First-principles data

Task: estimate the r²SCAN+rVV10 result for Rb$_2$Au$_3$As$_2$ [P$\bar{3}$m1, #164].
Answer: shear elastic modulus 5 GPa and elastic modulus 14 GPa

Task: estimate the DFT-r2SCAN result for K7Mn2O6I3 [P-6].
Answer: ΔE$_f$ -1.84 eV per atom